DFT results

the reaction CH2C* + O* → CHC* + OH* on Ir(100)
functional: harmonic transition-state theory on rev-vdW-DF2
remark: this method missed its lab check on barriers; a stray imaginary mode, so a lower structure may lie near
log10 of the forward rate coefficient in s⁻¹ per surface site at 200 °C, for unit coverages of the reactants: 4.7
log10 of the forward rate coefficient in s⁻¹ per surface site at 300 °C, for unit coverages of the reactants: 6.2
log10 of the forward rate coefficient in s⁻¹ per surface site at 400 °C, for unit coverages of the reactants: 7.4
log10 of the reverse rate constant in s⁻¹ at 300 °C, per site at unit coverages: 3.1